First-principles data

MS1 run on CaS₂O₆, Sc substituting for Ca in a sheet, 1/4 substitution (remark: doubtful: it includes the strain energy of another functional's geometry) finished: ΔE_sub = 2.15 eV
MACE-MPA-0 (machine-learned potential) run on Zr₃Ir₂NiZn₂Ga in Cm, #8, Hf substituting for Zr (site 1 of 2), 1/9 substitution finished: ΔE_sub = -0.09 eV
vdW-DF run on Ca₃ZnN in Pm-3m, #221, As substituting for N, 1/8 substitution (remark: doubtful: it includes the strain energy of another functional's geometry) finished: ΔE_sub = 1.54 eV
HSE06 run on InSb-IV in Cmcm, #63, Ti substituting for In (site 1 of 2), 1/12 substitution finished: ΔE_sub = 0.41 eV
PBEsol run on In₃AlAs₄ in Amm2, #38, Pb substituting for In (site 1 of 2), 1/12 substitution finished: ΔE_sub = 1.13 eV
MACE-MPA-0 (machine-learned potential) run on MoSi2-type Au₂Al, Sb substituting for Al, 1/9 substitution finished: ΔE_sub = 1.59 eV
MS-PBEl run on TaMo3S4Se4, Te substituting for S (site 2 of 4) in a sheet, 1 in 12 (remark: doubtful: it includes the strain energy of another functional's geometry) finished: ΔE_sub = 0.87 eV
r2SCAN run on Lu2C3N6 in R32, Ge substituting for N, 1 in 18 finished: ΔE_sub = 4.42 eV
PET-OMat-S (machine-learned potential) run on Sr₃B₂O₆ in R-3c, #167, Ge substituting for B, 1/8 substitution finished: ΔE_sub = 4.02 eV
MS1 run on K₂Li₂RhO₄ in C2/m, #12, F substituting for O (3-fold site), 1/16 substitution (remark: doubtful: it includes the strain energy of another functional's geometry) finished: ΔE_sub = -1.36 eV
r2SCAN run on Ag₂Cu in P-3m1, #164, Cd substituting for Ag (site 1 of 3), 1/24 substitution finished: ΔE_sub = -0.19 eV
PBEsol run on CaAl2Se4 in Cccm, In substituting for Al, 1 in 12 finished: ΔE_sub = 1.08 eV